Computed values

| Crystal | Space group | Functional | Remark | Result |
|---|---|---|---|---|
| HfTi4Zn | P4/mmm | r2SCAN meta-GGA | - | elastic stiffness C11 188 GPa; elastic stiffness C12 50.4 GPa; elastic stiffness C13 102 GPa; elastic stiffness C33 140 GPa; elastic stiffness C44 82.4 GPa; elastic stiffness C66 26.5 GPa |
| BaPtCl6 | C2/c, monoclinic | r2SCAN+rVV10 | - | number of 5p electrons per barium atom in filled states 6.0; occupied Ba 5p band center relative to the valence band maximum -10.99 eV; number of 5d electrons per platinum atom in filled states 8.0; occupied Pt 5d band center relative to the valence band maximum -3.44 eV; number of 3p electrons per chlorine atom in filled states 5.4; occupied Cl 3p band center relative to the valence band maximum -1.92 eV |
| Fe3Rh2 | I4/mmm | r2SCAN meta-GGA | - | ρλ along the worst axis 11.0 ×10⁻¹⁶ Ω m²; transport spin polarization 69 % |
| Li3Bi2PuS6 | C2/m, monoclinic | r2SCAN shifted to the HSE06 gap | - | calculated absorption onset relative to the band gap 0.97 eV; direct-transition absorption onset at α = 10 × 10⁴ cm⁻¹ 4.12 eV; direct optical absorption coefficient α at λ = 589 nm 0.00 per μm; ideal solar cell efficiency for a 0.5 μm thick absorber with direct absorption only 2.8 % |
| Sr2Pt3ZnAs4 | P-4m2, tetragonal | r2SCAN meta-GGA | - | Sr-site Vzz -1.22 ×10²¹ V/m²; EFG asymmetry parameter η at the Sr site 0.14; size of the Sr NMR quadrupolar coupling CQ 8.97 MHz; highest Sr NQR frequency 1.49 MHz; Zn-site Vzz -0.80 ×10²¹ V/m²; EFG asymmetry parameter η at the Zn site 0.00 |
| Zr2Pd2Cu2GaAl | P-4m2, tetragonal | r2SCAN meta-GGA | metallic, and in good metals electrons carry most of the heat | K/G 4.73; compressional wave velocity 4.87 km s⁻¹; transverse wave speed cT 1.98 km s⁻¹; mean sound velocity vm 2.24 km s⁻¹; Debye temperature 266 K; minimum lattice thermal conductivity 0.78 W/(m·K) |
| Cs2PbV3F12 | C2/m, monoclinic | r2SCAN+U shifted to the HSE06 gap | - | principal refractive index at 589 nm (axis inclined 53° to c) 1.12; refractive index nb at 589 nm 1.44; principal refractive index at 589 nm (16° from a) 1.63 |
| Cs2CeAu2Se4 | C2/m, monoclinic | r2SCAN+rVV10 | - | occupied Au 5d band center relative to the valence band maximum -3.75 eV; number of 4p electrons per selenium atom in filled states 4.7; occupied Se 4p band center relative to the valence band maximum -2.63 eV |